Simulation summary

Within r2SCAN, the (010) surface of La2S3 (C2/m) (6.3 Å film) is found to have a surface energy of 0.49 J/m2. The (110) surface of Ti2FePtSb2 (I-42d) (8.5 Å film) was studied in r2SCAN, where its surface energy equals 1.69 J/m2. The (11-20) surface of Co2AgCu (R-3m) (5.2 Å film) was studied in PET-OMat-S (machine-learned potential), where its surface energy equals 1.37 J/m2. Within r2SCAN, a (112̄0)-oriented BaAg₂ surface (P6/mmm, #191) (12.0 Å thick layer) is found to have a surface energy of 0.67 J/m2. a (010)-oriented HgZn₄S₃Te₂ surface (Cm, #8) (6.1 Å thick layer) was studied in r2SCAN, where its surface energy equals 0.34 J/m2. Within HSE06, a (112̄0)-oriented Y₅N surface (R3̄m, #166) (6.9 Å thick layer) (remark: doubtful: it includes the strain energy of another functional's geometry) is found to have a surface energy of 1.16 J/m2. Within WC, a (110)-oriented ordered Cd₀.₅Zn₀.₅O surface (Cmc2₁, #36) (9.1 Å thick layer) (remark: doubtful: it includes the strain energy of another functional's geometry) is found to have a surface energy of 1.17 J/m2. Within PBEsol, the (11-20) surface of Sc4PdZnGa2 (R-3m) (4.7 Å film) is found to have a surface energy of 1.39 J/m2. The (10-11) surface of Ca4Ag2Ga (R-3m) (13.1 Å film) was studied in optPBE-vdW (remark: doubtful: it includes the strain energy of another functional's geometry), where its surface energy equals 0.70 J/m2. a (100)-oriented NiAg₂Zn₅ surface (I4/mmm, #139) (10.0 Å thick layer) was studied in GAM (remark: doubtful: it includes the strain energy of another functional's geometry), where its surface energy equals 1.07 J/m2. The (11-20) surface of Mg2HgZnS4 (P3m1) (8.0 Å film) was studied in PET-MAD-S 1.6+D3(BJ) (machine-learned potential), where its surface energy equals 0.59 J/m2. Within PET-OMat-S (machine-learned potential), a (010)-oriented PbSnSTe surface (Cm, #8) (8.6 Å thick layer) is found to have a surface energy of 0.16 J/m2.